Formula, Space group, Functional, Result
CsSc(SeO3)2, Pnma, r²SCAN, electron m* (∥ b) 1.4 m₀; me* along a 3.8 m₀; electron effective mass along the c axis 8.2 m₀
LiMoF6, C2/m, r²SCAN+U, electron m* (∥ b) 7.6 m₀; effective mass of electrons at an angle of 2° to the normal of the ab plane 12 m₀; effective electron mass at 2° to the a direction 29 m₀